W3MoN4 (Fdd2) was studied in PET-OMAD-S (machine-learned potential), where its v_t (polycrystal) equals 2.823 km/s and its elastic Debye temperature θ_D equals 438.0 K.
Ag2ZnSnS2Te2 (P1) was studied in MACE-MPA-0 (machine-learned potential), where its v_t (polycrystal) equals 1.143 km/s and its elastic Debye temperature θ_D equals 126.3 K.
Within DFT-PBEsol, Hf2TaMn3 (R-3m) is found to have a v_t (polycrystal) of 2.204 km/s and an elastic Debye temperature θ_D of 298.9 K.
Within PET-OMat-S (machine-learned potential), MnZnF4 (P-1) (remark: not the ground state) is found to have a v_t (polycrystal) of 2.567 km/s and an elastic Debye temperature θ_D of 367.5 K.
Ti8Fe6IrRh (I4/mmm) was studied in DFT-r2SCAN (remark: doubtful), where its v_t (polycrystal) equals 3.269 km/s and its elastic Debye temperature θ_D equals 451.6 K.
Within DFT-PBEsol, Cu2ZnTiS2Se2 (Fmm2) is found to have a v_t (polycrystal) of 1.898 km/s and an elastic Debye temperature θ_D of 236.5 K.
Within GFN1-xTB (tight binding), PbSi4C5 (Cm) is found to have a v_t (polycrystal) of 4.758 km/s and an elastic Debye temperature θ_D of 682.2 K.
Within DFT-HSE06, radium oxide (P6_3mc) is found to have a v_t (polycrystal) of 0.997 km/s and an elastic Debye temperature θ_D of 110.5 K.
Cd3PCl3 (Pm) was studied in DFT-r2SCAN, where its v_t (polycrystal) equals 1.313 km/s and its elastic Debye temperature θ_D equals 140.4 K.
Cu2Mo2O7 (P-1) was studied in DFT-PBEsol, where its v_t (polycrystal) equals 1.864 km/s and its elastic Debye temperature θ_D equals 272.1 K.
V3Ru2 (C2/m) was studied in DFT-PBEsol, where its v_t (polycrystal) equals 3.687 km/s and its elastic Debye temperature θ_D equals 521.1 K.
Within DFT (LDA), dicobalt phosphide (Fm-3m) is found to have a v_t (polycrystal) of 4.035 km/s and an elastic Debye temperature θ_D of 606.9 K.
Within DFT-PBEsol, gallium orthovanadate (Cmmm) is found to have a v_t (polycrystal) of 4.202 km/s and an elastic Debye temperature θ_D of 652.5 K.
Ti2WMoCo8 (P3m1) was studied in DFT-r2SCAN (remark: doubtful), where its v_t (polycrystal) equals 2.877 km/s and its elastic Debye temperature θ_D equals 415.8 K.
Within DFT-r2SCAN, VMnFeGa (F-43m) (remark: doubtful) is found to have a v_t (polycrystal) of 2.305 km/s and an elastic Debye temperature θ_D of 325.9 K.
SrLaAgZn (Cm) was studied in PET-MAD-S 1.6 (machine-learned potential), where its v_t (polycrystal) equals 1.404 km/s and its elastic Debye temperature θ_D equals 152.9 K.
Within DFT-r2SCAN, PtNi3 (I4/mmm) is found to have a v_t (polycrystal) of 2.691 km/s and an elastic Debye temperature θ_D of 393.1 K.
MgTiCl6 (P3) was studied in PET-OMAD-S (machine-learned potential), where its v_t (polycrystal) equals 1.676 km/s and its elastic Debye temperature θ_D equals 194.4 K.
Within DFT-r2SCAN, Al2OTe2 (Imm2) is found to have a v_t (polycrystal) of 2.020 km/s and an elastic Debye temperature θ_D of 216.5 K.
Within WC, Cd2Al (Immm) is found to have a v_t (polycrystal) of 1.526 km/s and an elastic Debye temperature θ_D of 190.8 K.
ZrRuFeSn (P-43m) was studied in SevenNet-l3i5 (machine-learned potential), where its v_t (polycrystal) equals 1.862 km/s and its elastic Debye temperature θ_D equals 247.2 K.
CaFeRhP2 (F222) (F222 order) was studied in PET-OMat-S (machine-learned potential), where its v_t (polycrystal) equals 3.225 km/s and its elastic Debye temperature θ_D equals 424.9 K.
TaW4Co4 (I4/mmm) (on the lattice of TaW4Mo4) was studied in DFT-r2SCAN, where its v_t (polycrystal) equals 2.089 km/s and its elastic Debye temperature θ_D equals 275.9 K.
Hf3Co4Al (R-3m) was studied in DFT-r2SCAN, where its v_t (polycrystal) equals 2.911 km/s and its elastic Debye temperature θ_D equals 392.3 K.
Within PET-OMat-S (machine-learned potential), K2SnHfSe4 (P-1) is found to have a v_t (polycrystal) of 1.941 km/s and an elastic Debye temperature θ_D of 210.8 K.
Cu6MgGe (Cmmm) (Cmmm order) was studied in PET-OMat-S (machine-learned potential), where its v_t (polycrystal) equals 1.914 km/s and its elastic Debye temperature θ_D equals 273.8 K.
Within SOGGA, CsGaSe2 (C2/c) is found to have a v_t (polycrystal) of 1.255 km/s and an elastic Debye temperature θ_D of 130.1 K.
WC-type vanadium(IV) carbide was studied in DFT-HSE06, where its v_t (polycrystal) equals 5.615 km/s and its elastic Debye temperature θ_D equals 890.1 K.
Within DFT-r2SCAN, InFeRh4Al2 (P4/mmm) (remark: not the ground state) is found to have a v_t (polycrystal) of 2.937 km/s and an elastic Debye temperature θ_D of 405.3 K.
Ag2CdSnSTe3 (Cc) was studied in PET-OMat-S (machine-learned potential), where its v_t (polycrystal) equals 1.512 km/s and its elastic Debye temperature θ_D equals 159.1 K.
Within DFT-PBEsol, MnCo5Ga4 (P4/mmm) is found to have a v_t (polycrystal) of 3.059 km/s and an elastic Debye temperature θ_D of 452.7 K.
CrPtPd6 (P4/mmm) was studied in DFT-r2SCAN, where its v_t (polycrystal) equals 2.139 km/s and its elastic Debye temperature θ_D equals 291.5 K.